Computed values

Sc4ZrN4 in I4/m, No. 87 was studied in r²SCAN, where its nearest neighbours (Sc–N) equals 2.16 Å and its nearest neighbours (Zr–N) equals 2.25 Å.
Within r²SCAN+rVV10, Gd(NO3)(OH)2 in P21, No. 4 is found to have a nearest neighbours (H–O) of 0.97 Å, a nearest neighbours (N–O) of 1.22 Å and a nearest neighbours (Gd–O) of 2.35 Å.
In2ThBr6 in C2/c was studied in r²SCAN+rVV10, where its nearest neighbours (Th–Br) equals 2.89 Å and its nearest neighbours (In–Br) equals 3.20 Å.
Within r²SCAN+rVV10, Ag2GeTe2S in Cmc21 is found to have a nearest neighbours (Ge–S) of 2.31 Å, a nearest neighbours (Ag–S) of 2.52 Å and a nearest neighbours (Ge–Te) of 2.54 Å.
LiUO2(AsO4)·4H2O in P4/n, No. 85 was studied in r²SCAN+rVV10, where its nearest neighbours (H–O) equals 0.98 Å, its nearest neighbours (As–O) equals 1.68 Å, its nearest neighbours (U–O) equals 1.79 Å and its nearest neighbours (Li–O) equals 1.95 Å.
lithium peroxide (Li2O2) in Pnma, No. 62 was studied in r²SCAN, where its nearest neighbours (O–O) equals 1.51 Å and its nearest neighbours (Li–O) equals 1.97 Å.
Within r²SCAN, Sn2(PO4)Cl in Ama2 is found to have a nearest neighbours (P–O) of 1.53 Å, a nearest neighbours (Sn–O) of 2.15 Å and a nearest neighbours (Sn–Cl) of 3.03 Å.
Within r²SCAN, RbLaMo2O8 in P4/nnc, No. 126 is found to have a nearest neighbours (Mo–O) of 1.77 Å, a nearest neighbours (La–O) of 2.51 Å and a nearest neighbours (Rb–O) of 3.06 Å.